In3AlN4 (space group P3m1) was studied in PW91, where its calculated occupied-unoccupied gap equals 0.194 eV.
Within rev-vdW-DF2, an As-on-Se substitution (AsSe) (site 3 of 4) in Sn3PtSe8 (space group P-3m1) (4.17% As substitution) is found to have a calculated occupied-unoccupied gap of 0.000 eV.
Within PBEsol, Zr substituting for Ta in TaNb2P3 (space group Fdd2) (25% Zr) is found to have a calculated occupied-unoccupied gap of 0.000 eV.
Within HSE06@PBE, N substituting for O (next to 3 Si) in SnSi3O8 (space group C2/m) (12.5% N) is found to have a calculated occupied-unoccupied gap of 2.964 eV, a net spin magnetization integrated over the cell of 1 μB and a largest local magnetic moment (spin contribution) of 0.310 μB.
Within rVV10, a neutral single vacancy (VC) (site 2 of 2) in graphite (C) (space group P6_3/mmc) (biaxially strained by +3% in the (0001) plane, cell of 48 atoms) (remark: doubtful: the moment doesn't fit the electron count, so bands are partly filled on this k-mesh) is found to have a calculated occupied-unoccupied gap of 0.000 eV.
Within PBEsol, a neutral Pb vacancy (site 2 of 2) in Pb4SnSe5 (space group C2/m) (30-atom cell) is found to have a calculated occupied-unoccupied gap of 0.000 eV.
w-InN was studied in rev-vdW-DF2, where its calculated occupied-unoccupied gap equals 0.000 eV.
Within revPBE, neutral N at an interstitial site (N_i) in MnS (space group I-4m2) (simulation box of 32 atoms) is found to have a calculated occupied-unoccupied gap of 0.143 eV.